Calculations on Zn2In2S5 (R3m, No. 160) with RPBE yield a lattice constant a of 3.965 Å and a lattice constant c of 47.715 Å. Experimentally, it has a = 3.85, c = 46.27 Å (IIIa, 300 K).

Calculations on cubic Laves phase CePt2 with r²SCAN+D4 yield a lattice constant a of 7.737 Å. When it is measured, a = 7.73 Å (MgCu2 type (C15), X-ray diffraction).